{"compound": "monoclinic Y4SbAs2P", "space_group": "No. 10", "method": "r2SCAN+rVV10", "plasma frequency [eV]": 1.60, "rms Fermi velocity [×10⁵ m/s]": 5.47, "resistivity times mean free path [×10⁻¹⁶ Ω m²]": 109, "lowest plasma frequency [eV]": 1.40, "highest plasma frequency [eV]": 1.85, "resistivity times mean free path along best axis [×10⁻¹⁶ Ω m²]": 85.8}
{"compound": "tetragonal Hf2MoAu", "space_group": "No. 123", "method": "DFT (r2SCAN)", "states at the Fermi level per eV per atom of its element (Hf 5d)": 0.66, "states at the Fermi level per eV per atom of its element (Mo 4d)": 0.82, "states at the Fermi level per eV per atom of its element (Au 5d)": 0.13}
{"compound": "FeRh2Se4", "space_group": "C2/m", "method": "hybrid DFT (HSE06)", "theoretical least direct gap [eV]": 1.06}
{"compound": "CrMn4Rh10Ga5", "space_group": "R-3m", "method": "DFT (r2SCAN)", "electrons per atom (filled shells, Cr 3d)": 4.8, "band centre from the Fermi level (filled shells, Cr 3d) [eV]": -2.39, "electrons per atom (filled shells, Mn 3d)": 5.5, "band centre from the Fermi level (filled shells, Mn 3d) [eV]": -2.84, "electrons per atom (filled shells, Rh 4d)": 8.4, "band centre from the Fermi level (filled shells, Rh 4d) [eV]": -2.85}